CuSiP2 (space group I-42d, No. 122) / vdW-DF2 / E_form: -0.1 eV per atom
Hg5Zn2Te7 (space group I-4m2, No. 119) / PET-OMat-S (machine-learned potential) / E_form: -0.2 eV per atom
PdSiTe (space group F-43m, No. 216) / RPA@r2SCAN (remark: doubtful: it includes the strain energy of another functional's geometry) / E_form: 0.0 eV per atom
Na3BiS4 (space group I-42m, No. 121) / PET-OMAD-S (machine-learned potential) / E_form: -0.6 eV per atom
NaAgCdGeSe4 (space group I-4, No. 82) / PET-MAD-S 1.6 (machine-learned potential) / E_form: -0.6 eV per atom
HfSiC2 (space group Pmc21) / AM05 / E_form: -0.1 eV per atom
Fe5Co3 (space group R32, No. 155) / PET-OMat-S (machine-learned potential) / E_form: 0.1 eV per atom
SnPbSeTe (space group Pmm2) / DFT (PBEsol) / E_form: -0.4 eV per atom
ordered Zn0.25Cd0.25Hg0.5Se0.25Te0.75 (space group Pmm2, No. 25) / MACE-MPA-0 (machine-learned potential) / E_form: -0.3 eV per atom
ordered Zr0.5Ti0.5N (space group P-6, No. 174) / r2SCAN meta-GGA / E_form: -1.5 eV per atom
ZrAuAg (space group I4mm) / AM05 / E_form: -0.4 eV per atom
V2Al (space group I4/mmm, No. 139) / RPA@r2SCAN / E_form: -0.2 eV per atom
Nb2Ru2CN2 (space group Imm2) / SG4 / E_form: -0.3 eV per atom
AgCuGa2TeS3 (space group Cm, No. 8) / WC (remark: doubtful: it includes the strain energy of another functional's geometry) / E_form: -0.4 eV per atom
RbBiTe2 (space group R-3m, No. 166) / PET-OMAD-S (machine-learned potential) / E_form: -0.6 eV per atom
Co4Al3Si (space group Im-3m) / RPA@PBEsol (remark: doubtful: it includes the strain energy of another functional's geometry) / E_form: -0.4 eV per atom
Co2FePb (space group Fm-3m, No. 225) / DFT (PBEsol) / E_form: 0.3 eV per atom
Cd7Se4Te3 (space group R3m, No. 160) / r2SCAN meta-GGA / E_form: -0.5 eV per atom
TaPtGa (space group F-43m, No. 216) / DFT (PBEsol) / E_form: -0.6 eV per atom
yttrium orthoniobate (space group F-43m, No. 216) / BEEF-vdW / E_form: -3.1 eV per atom
SrCu3O4 (space group Cmmm, No. 65) / TM (remark: doubtful: it includes the strain energy of another functional's geometry) / E_form: -1.2 eV per atom
Mg3ZnSe4 (space group R-3m) / PET-OMat-S (machine-learned potential) / E_form: -1.0 eV per atom
Cs2K2GaI5 (space group C2, No. 5) / DFT (PBEsol) / E_form: -1.4 eV per atom
KRbRuO2Cl4 (space group I-4m2, No. 119) / vdW-DF-cx / E_form: -1.4 eV per atom